First-principles data

According to hybrid DFT (HSE06), aluminum at a substitutional site (Al$_{Si}$) in c-Si has a d$_{min}$(Al–Si), q = 0 of 2.40 angstrom and a magnitude of the Al displacement from its lattice site for defect charge 0 of 0.01 angstrom.